| formula | case | functional | remark | ω_harm (intensity-weighted mean) [1/cm] |
|---|---|---|---|---|
| hydroxylated α-cristobalite SiO2(101) (single silanols, 4.9 OH/nm²) | band of the Mo-O stretch of OH bonded to Mo (mixed with the torsion of OH bonded to Mo; 2 modes per cell) at the reacting site after the step O-MoOCl3* + H2O → O-MoOCl2(OH)* + HCl (earlier: MoOCl4 binds at O-H and loses Cl as HCl), cell area 1.6 nm² | rev-vdW-DF2 | such values missed their lab check in r2SCAN+rVV10; the product may have lower forms; less sure, as it couples to atoms that were held | 748 |